DFT results

With DFT (PBE), we obtain for a (010)-oriented Sb2STe2 surface (C2/m) (6.2 Å thick film) a valence band maximum below the vacuum level of 4.76 eV.